Crystal, Case, Functional, Remark, Mean internuclear distance r of the bonds taking part in the stretch [Å], Longitudinal Cartesian force constant between the bonded atoms [eV/Å²], Hydrogen-bonded H···O separation [Å]
α-cristobalite SiO2(101) with a single-silanol density of 4.9 nm⁻², "band of the O-H stretch of weakly hydrogen-bonded OH bonded to Si (one mode per cell) at the reacting site after the step Ga-O-H* + HfCl4 → Ga-O-HfCl3* + HCl (earlier: GaMe3 binds at O-H and loses Me as CH4, then H2O replaces the grafted group's Me with OH, releasing CH4 (twice)), 1.6 nm² supercell", r2SCAN+rVV10, the product may have lower forms, 0.966, 48.2, 2.45